optB88-vdW//rev-vdW-DF2 predicts that H2 adsorbed on Si-terminated TaSi2(10-12) precovered with 5.2 Cl per nm² (1.53 nm² cell) (remark: a rough estimate, and no saddle) has an energy to press the molecule through the layer, relative to the gas of 0.09 eV. RPBE//rev-vdW-DF2 predicts that WO2Cl2 on Si-terminated tetragonal WSi2(112) with 5.6 preadsorbed I atoms per nm² (in-plane cell area 1.24 nm²) (remark: may include a further rebuilding of the surface; a rough estimate, and no saddle; the path's top lies elsewhere) has an energy to press the molecule through the layer, relative to the gas of 3.08 eV.